Calculated properties

When tetragonal Ti2Ir3Pt3B2 in P4mm, No. 99 is calculated with DFT (PBE), the volume is 15 Å³/atom.